Calculated properties

| formula | space group | system | functional | remark | result |
|---|---|---|---|---|---|
| amorphous InGaZnO4 of low density (4.75 g/cm³) | - | H atom (of a hydroxyl; nearest O at 0.966 and 2.37 Å; its O has Ga at 1.81 Å (which has 4 O), Zn at 1.98 Å (4 O)) at interstitial H (charge +1; as a hydroxyl; nearest metals Ga at 2.4 Å, Zn at 2.6 Å, Ga at 3.2 Å, In at 3.2 Å and Ga at 3.4 Å) | HSE06 on r²SCAN geometries | such values missed their lab check, which had only other elements; a learned potential made the glass; includes a lasting rearrangement of the glass | nuclear quadrupole coupling constant C_Q of ²H 0.296 MHz; asymmetry ηQ of the quadrupole coupling tensor 0.08 |
| gaseous Re(OH)4⁺ | - | singlet, cation of: tetrahydroxorhenium | ωB97M-V//ωB97X-D3(BJ) | - | E(triplet) − E(singlet) 0.29 eV |
| third intermediate in the aqueous cleavage of the Si-O bond of Si(OSiH3)2(OH)-OH (a cluster model of SiO2) by HF with H3O⁺ | - | 3 further explicit waters, etchant at 1 mol/L, its parts already together, associative path; at this point: adduct | ωB97M-V/SMD//B3LYP-D4 | - | Wiberg bond order between the central Si and the leaving O 0.58; IAO partial charge of the central Si 1.94 e; IAO partial charge of the leaving oxygen atom -0.74 e; Wiberg bond index (WBI) for the new Si-F bond 0.53 |
| non-crystalline Al2O3 with 7.2 surface OH groups per square nanometer | - | MoO2Cl2 adsorbed on a full inhibitor layer of hexafluoroacetylacetone (enol) (bound by Hhfac + OH* → C5HO2F6* + H2O; 2.7 per nm²), slab cell with a surface area of 1.11 nm² | optB88-vdW//r²SCAN+rVV10 | not checked against measurements; one patch of a glass that a learned potential made; the slab has a lower form | molecular adsorption energy (negative if bound) -0.58 eV |
| bond breaking in a free AgCl molecule to give neutral Ag and Cl atoms | - | - | r²SCAN-D4//ωB97X-D3(BJ) | not checked against measurements | 0 K bond dissociation energy 3.18 eV |
| anatase TiO2 with 1 Bi for Ti and 1 F for O in 8 formula units | - | lowest arrangement found, stress-free, space group P1, the ideal anatase cell's axes a ≤ b | DFT-PBEsol | not checked against measurements; functionals give different space groups; includes local shifts around the defects | average Ti polar off-centering along a 0.020 Å; b component of the average Ti polar displacement 0.014 Å; average Ti polar off-centering along c 0.063 Å |
| self-trapped holes (peroxide, charge state +2) in amorphous In-Zn-O (In:Zn = 1:5) | - | on atoms within a few Å of an O site at the top of the valence band, originally bonded to Zn at 1.97 Å, Zn at 1.98 Å, Zn at 2.09 Å, In at 2.10 Å, Fermi level at the conduction band minimum, against the perfect film | HISS | a learned potential made the glass; not checked against measurements, and a related check on crystals missed; one site in one model | E_f (q = +2) 3.77 eV |
| the reaction Sc(CH3NC(CH3)NCH2)* → Sc* + CH3NC(CH3)NCH2* on Al/Sc-terminated Al3Sc(111) precovered with 12.1 N per nm² | - | 1.16 nm² cell | RPBE//rev-vdW-DF2 | the surface itself rearranges; the layer rearranges into a higher form than its reference, and a lower one may exist; the layer has a lower arrangement that the search missed; counts from the reactant's rearranged layer; the top may be too high, as its layer is in a higher form than the reactant's; may include a further rebuilding of the surface; only an estimate, as no saddle converged | reverse reaction barrier with respect to separately adsorbed products 1.83 eV |
| clean Mo(110) | - | reaction TiCl3* → TiCl2* + Cl* (further dissociation; following TiCl4 → TiCl3* + Cl*; the grafted Ti is bonded to three Mo of the surface), lateral cell area of 1.12 nm² | transition-state theory on r²SCAN+rVV10 | not checked against measurements | log10(k/s⁻¹) at 100 °C 11.5; log10(k/s⁻¹) at 200 °C 11.6; log10(k/s⁻¹) at 300 °C 11.7; log10(k/s⁻¹) at 400 °C 11.8 |
| reaction 2 NiSi(s) + Si2H6(g) → 2 NiSi2(s) + 3 H2(g) | - | - | RPBE//rev-vdW-DF2 | not checked against measurements | reaction energy from total electronic energies -0.16 eV; Gibbs free energy of reaction at 200 °C and 1 bar partial pressure of each gas -1.17 eV; Gibbs free energy of reaction at 300 °C and 1 bar partial pressure of each gas -1.35 eV; Gibbs free energy of reaction at 400 °C and 1 bar partial pressure of each gas -1.54 eV |
| amorphous In2O3 | - | O atom (bonded to 4 In; to 3 In without the defect; 3.98 Å from the defect) at interstitial H (charge -1; as a hydroxyl; nearest metals In at 2.6 Å, In at 2.6 Å, In at 2.8 Å, In at 2.9 Å and In at 3.0 Å) | HSE06 on r²SCAN geometries | such values missed their lab check; a learned potential made the glass; it may ionize in a larger cell; metals trap two of the electrons, and in HSE06 such forms are almost never as stable as charge +1; includes a lasting rearrangement of the glass | NQCC C_Q for ¹⁷O -3.15 MHz |
| amorphous SiO2 with a surface Si-CH3 density of 4.1 nm⁻² | - | etch step (*O)3Si(CH3) + HF(g) + H2O(g) → (*O)2SiF(CH3) + *OH + H2O(g) (HF breaking the Si-O back bond, with H2O as the proton's relay), initial d(Si-O) = 1.62, 1.64, 1.67 Å and d(Si-C) = 1.85 Å at the reacting Si, 1.62 Å bond broken, cell area 1.45 nm² | HSE06-D3(BJ)//r²SCAN+rVV10 with a CCSD(T) cluster correction | r2SCAN+rVV10 missed its lab check on barriers; a better way to the gas may need less; may include the release of crowding strain; one patch of a glass that a learned potential made; one site of one small amorphous model | overall Ea (max. rise from any state to a later one, incl. desorption) 1.13 eV |
| reaction Cu(CF3C(O)CC(CF3)O)(cod)* → Cu(cod)* + CF3C(O)CC(CF3)O* on Al-terminated θ-CuAl2(001) | - | cod: 1,5-cyclooctadiene | harmonic transition-state theory on optB88-vdW//rev-vdW-DF2 | the same calculation in rev-vdW-DF2 missed its lab check on barriers; the barrier may be far too high, as the path may not begin at the reactant's lowest pose | log10(kf/s⁻¹) at 200 °C 9.7; log10(kf/s⁻¹) at 300 °C 10.7; log10(kf/s⁻¹) at 400 °C 11.4; log₁₀(k_−1/s⁻¹), reverse step, per site with θ = 1 for each reacting adsorbate, T = 300 °C 4.7 |
| the reaction CH3C* → CH3* + C* on N-terminated ε-TaN(10-11) | - | - | RPBE//rev-vdW-DF2 | not checked against measurements | ΔE of reaction with adsorbates at infinite separation 0.63 eV |
| ScAl7N8 | #8 | Be incorporated on the Al sublattice, chemically ordered alloy, 2a site, 4 N neighbors, mean bond length 1.91 Å | DFT-r2SCAN | - | QTAIM charge of the Be atom with the defect in the +1 charge state 1.71 e; QTAIM charge of the Be atom with the defect in the -1 charge state 1.73 e |
| gas-phase reaction MoHBr3 → MoBr2 + HBr | - | - | CCSD(T)//PBE0-D3(BJ) | not checked against measurements | reaction enthalpy at 298 K 198.0 kJ/mol |
| Ge(110) surface with all other sites capped by H | - | band of the symmetric Si-H stretch of SiH3 bonded to Ge (one mode per cell) at the reacting site after the step SiH4(g) → SiH3* + H* (at two bonded surface atoms (bare Ge and bare Ge)), A_cell = 1.4 nm² | rev-vdW-DF2 | the product may have lower forms | harmonic frequency 2124 cm⁻¹ |
| adsorbate-free (111) surface of CoSi2 with Si/Co/Si as its top three atomic layers | - | surface Si atom (bonded to 3 Co and 2 Si, and to Ta of the adsorbate; 0.1 Å above the adsorbate-free surface's top heavy atom) beside reacted Ta(NMe2)5 (split into C8H24N4Ta (on Co and Si) and C2H6N (on Si)), adsorbed at a surface density of 0.91 × 10¹⁴ per cm² | RPBE ΔSCF on r²SCAN+rVV10 geometries | its lab check passed, but had no case like this; other products may be lower | Si 2p3/2 core-level binding energy relative to EF (calibrated against one experimental peak) 98.85 eV; ΔBE(Si 2p3/2) vs. the substrate peak -0.64 eV |
| hydroxylated m-HfO2(-111), OH_t = 2.3 nm⁻² and OH_br = 2.3 nm⁻² (t = terminal, br = bridging) | - | reaction O-H* + MoF6 → O-MoF5* + HF (first ligand exchange), lateral cell area of 1.31 nm² | r²SCAN+rVV10 | other bonds change too | ΔE_ZPE of the intrinsic activation barrier (adsorbed state → TS) -0.12 eV; zero-point energy correction to the transition-state energy relative to the separated reactants -0.02 eV; zero-point vibrational energy (ZPVE) correction to the adsorption energy of the reactant before it reacts 0.10 eV; ZPE correction to the reaction energy, separated reactants → separated products -0.05 eV |
| gas-phase reaction InH2(tBu) → InH + isobutane | - | - | ωB97M-V | not checked against measurements; spin-contaminated | single-step barrier height in enthalpy at 298 K 202.2 kJ/mol; one-step free-energy barrier, ΔG‡, at T = 298 K and p = 1 bar 198 kJ/mol; one-step free-energy barrier, ΔG‡, at T = 500 K and p = 1 bar 196 kJ/mol; one-step free-energy barrier, ΔG‡, at T = 700 K and p = 1 bar 195 kJ/mol; one-step activation entropy at 298 K and 1 bar 13 J/(mol K) |
| InN (indium nitride) | #186 | selenium on a nitrogen site at an I2-type (0001) stacking fault, defect charge of +1 | DFT-r2SCAN | not checked against measurements | dopant segregation energy at the site closest to the fault plane, taken from the side of the polar fault with the lower dopant energy, negative values meaning segregation is favored -0.042 eV; dopant segregation energy at the most favorable site near the fault, taken from the side of the polar fault with the lower dopant energy, negative values meaning segregation is favored -0.046 eV |
| NiCl2(10-14) with a single NiCl2 unit added | - | reaction Ni* + 2 Cl* → NiCl2(g) at the added Ni atom (originally bonded to 4 Cl), A = 1.44 nm² per surface cell | RPBE//r²SCAN+rVV10 | not checked against measurements; its electronic state is in doubt | energy to desorb the etch product 0.22 eV |
| freestanding Hf0.5Zr0.5O2 membrane with (-111) faces and 5 cation layers, derived from the monoclinic P21/c polymorph | - | Hf/Zr alternating plane by plane, lateral cell relaxed, areas of the unrelaxed cut, unpassivated | r²SCAN+rVV10 | not checked against measurements | γ_surf (mean of both faces) 1.40 J/m^2; relative energy ΔE referenced to monoclinic P21/c bulk 383.8 meV per cation; absolute value of the vacuum-level discontinuity across the film 0.02 eV |
| clean W(110) | - | B atom (in BH3; bonded to 3 H, and to 3 W of the surface) of reacted B2H6 (split into BH3 (on W), BH2 (on W) and H (on W)), adsorbed at a surface density of 0.88 × 10¹⁴ per cm² | r²SCAN ΔSCF on r²SCAN+rVV10 geometries | its lab check passed, but had no case like this; other products may be lower | B 1s core-level binding energy relative to EF (calibrated against one experimental peak) 188.86 eV |
| HfO2 on SiO2 on Si(110) | - | Si dangling bond (backed by three Si, a centre of the Pb family) near the interface, 0.7 Å into the Si from interface 1, the upper (110) face of Si against SiO2, total charge 0, reaction: Si• + H2 → Si-H + H | r²SCAN+rVV10 | one path at one site in one model; the end was held apart, and is no minimum; the same calculation in HSE06 missed its lab check | reaction energy 1.03 eV |
| amorphous indium gallium zinc oxide with an atomic ratio of In:Ga:Zn = 1:2:1 | - | In atom (bonded to 6 O; 3.45 Å from the defect) at interstitial H (charge -1; as H on metal; nearest metals Ga at 1.6 Å, Zn at 2.1 Å, Ga at 2.7 Å, Ga at 3.1 Å and Ga at 3.2 Å) | DFT-r2SCAN | not checked against measurements; a learned potential made the glass; usually not the lowest form at this charge; includes a lasting rearrangement of the glass; without the cell's charged background, about 0.2 eV higher per unit of positive charge; with the core hole its sign may differ | initial-state chemical shift of the In 1s binding energy from its mean in the defect-free film -0.29 eV; defect-induced initial-state shift in the In 1s binding energy of the same atom -0.12 eV |
| aqueous cleavage of the B-N bond of B(OH)2-NHBH2 (a cluster model of boron nitride) by HF with H3O⁺ | - | 3 extra explicit H2O, [preassociated etchant] = 1 M, associative mechanism | r²SCAN-D4/SMD//B3LYP-D4 | this method missed its lab check | G_rel of the reactant complex (RC) at 25 °C, with the infinitely separated reactants set to zero 22.9 kJ/mol; activation free energy ΔG‡ from the isolated reactants to TS1 at 25 °C (H transfer with formation of the B-F bond) 56.9 kJ/mol; relative free energy ΔG of the adduct IM1 at 25 °C (separated reactants taken as zero) 32.6 kJ/mol; G_rel of intermediate 2 (adduct, 25 °C, reference: reactants at infinite separation) 20.2 kJ/mol; Gibbs free energy of TS3 (H transfer) relative to the separated reactants at 25 °C 50.4 kJ/mol; ΔG(separated reactants → adduct IM3) at 25 °C 38.6 kJ/mol |
| clean Cu(111) | - | inhibitor layer of butyltrihydroxysilane (bound by Si(nBu)(OH)3 → SiC4H11O3* + ½ H2), slab cell with a surface area of 1.48 nm² | RPBE//r²SCAN+rVV10 | r2SCAN+rVV10 missed its lab check on layers' densities and losses | incremental reaction energy per molecule from 4 to 4.7 molecules per nm² 0.99 eV; incremental reaction energy per molecule from 4.7 to 5.4 molecules per nm² 2.79 eV; incremental reaction energy per molecule from 5.4 to 6.1 molecules per nm² 7.17 eV |
| the reaction BF* + H* → HF* + B* on Ir(111) | - | - | rev-vdW-DF2 | this method missed its lab check; the saddle is only one stage's, and another may be higher; DFT didn't follow the whole path | activation energy relative to the separately adsorbed reactants 2.23 eV |
| calcium-doped wurtzite ZnO (8.33% of cation sites) | - | 0 GPa, Zn44Ca4O48 quasirandom supercell, single configuration | DFT-r2SCAN | not checked against measurements | lattice parameter a 3.281 Å; unit-cell parameter c 5.224 Å |
| ZB gallium arsenide | - | Ge incorporated on the As sublattice, N_defect = 1e20 cm^-3, charge state -1, free-carrier scattering omitted | r²SCAN + T-matrix and Boltzmann transport | this method missed its lab check on dopants that give free carriers; the defect's scattering is probably a little low; the change in the bonds probably reaches beyond the atoms calculated | phonon heat conductivity at a temperature of 200 K 62.6 W/(m K); phonon heat conductivity at a temperature of 400 K 28.9 W/(m K); phonon heat conductivity at a temperature of 600 K 18.2 W/(m K) |
| V_N defect in the interface region of Al2O3 on GaN(0001) | - | 0.9 Å deep in GaN from interface 2, the N-polar (000-1) face of GaN in contact with Al2O3, coordinated by 1 Al and 3 Ga | DFT-HSE06 | one site in one model; this method missed its lab check | A_iso(69Ga) of the atom with the highest spin population, q = +2 185.2 MHz |